Computed values

A neutral vacancy on the Rh sublattice in Mg<sub>4</sub>RhNi intermetallic (P4/mmm) (24-site supercell, all Δμ = 0 relative to the elemental phases) was studied in MS-PBEl (remark: doubtful: it includes the strain energy of another functional's geometry), where its formation enthalpy equals 1.58 eV.